Calculated properties

tetragonal ordered Mg₀.₅Hg₀.₅Se [I-42d] (+1% [001] uniaxial strain) was studied in hybrid DFT (HSE06), where its calculated smallest direct gap equals 1.656 eV, its energy relative to the unstrained cell equals 0.248 meV/atom and its uniaxial stress, positive in tension equals 0.290 GPa.

orthorhombic Ca₂ThS₄ [Cmmm] (-3% [001] uniaxial strain) was studied in DFT (PBEsol), where its static dielectric constant equals 11.8.

Within HISS, rhombohedral Hf₂IrCo₃ [R-3m] (remark: doubtful: the cells may be in different spin or electronic states, so their differences needn't come from the stated change) is found to have a lowest optical phonon at the zone centre (negative if imaginary) of 96.25 cm⁻¹.

Within DFT (PBEsol), rhombohedral CaPdAlGe [R3m] is found to have a volume of 20.4 Å³/atom.

Within DFT (r2SCAN), Ta4Nb4NiPd3 [I4mm] (at 6 GPa) is found to have a lattice constant a of 4.590 Å, a lattice constant c of 18.36 Å, a density of 12.65 g/cm³, a mean distance to the nearest neighbour of 2.699 Å, a shortest distance from Nb to its first shell of neighbours of 2.770 Å and a longest distance from Nb to its first shell of neighbours of 3.273 Å.

Within r2SCAN+D4+SOC, orthorhombic Cu₄Al [Cmmm] is found to have a volume of 13.4 Å³/atom.

monoclinic Al₂SSe₂ [Cm] (with the lattice vectors of Ga₂SSe₂) was studied in hybrid DFT (HSE06), where its calculated band gap equals 2.27 eV.

cubic PoO₂ (polonium(IV) oxide) [Fm-3m] (biaxially strained by +3% in the (001) plane, cell otherwise fixed) was studied in PET-MAD-S 1.6+D3(BJ) (machine-learned potential) (remark: without LO-TO splitting), where its highest zone-center phonon frequency equals 444 cm-1.